K3Li2Ag4Sb3S12 [I-4]
functional: r2SCAN+rVV10
density ρ: 3.75 g/cm^3
cohesive energy per atom: 3.33 eV/atom

Hf6O [R-3]
functional: r2SCAN meta-GGA
elongation of the Wulff shape: 1
flatness of the equilibrium crystal habit: 1.08
Wulff area fraction of the main facet family: 37 %
Wulff-averaged surface energy: 2.03 J m-2
ΔEf (5 nm particle): -0.555 eV/atom
sphericity of the equilibrium crystal shape: 0.95

BaFe3Si3 [P63/m]
functional: r2SCAN meta-GGA
volume: 20.5 Å3/atom

Th2Ru2In [Cmmm]
functional: DFT (PBEsol)
bulk modulus: 103 GPa

Ba8Bi3AsSe2 [P2_1/m], v_{Se} (q = 0) defect, Se-rich
functional: r2SCAN meta-GGA
defect formation enthalpy ΔHf: 4.64 eV

Y2HfS5 [Pnma]
functional: r2SCAN meta-GGA
density ρ: 5.29 g/cm^3
decomposition energy ΔEd (compound minus competing phases): 12 meV/atom
cohesive energy per atom: 5.84 eV/atom

GaGeSe [R-3m], start: r²SCAN
functional: G₀W₀@r2SCAN
minimum direct band gap Eg (G0W0 on r2SCAN): 1.17 eV
direct QP gap minus fundamental QP gap (G_0W_0 from r2SCAN): 0.00 eV

(10-11)-oriented Ta4Fe3 surface [P6/mmm]
functional: r2SCAN meta-GGA
work function: 3.74 eV

EuAg15BeAl7B8O32 [P1]
functional: HSE06 hybrid DFT
computed bandgap energy: 0.11 eV

In2SeS2 [Cm]
functional: r2SCAN+rVV10
volume: 23.6 Å3/atom

barium metatantalate (BaTa2O6) [P4/m]
functional: r2SCAN meta-GGA
net magnetic moment μ: 0.00 μB/atom

Ti8Fe8Co15 [F-43m]
functional: r2SCAN meta-GGA
shear modulus μ: 95 GPa
elastic modulus: 240 GPa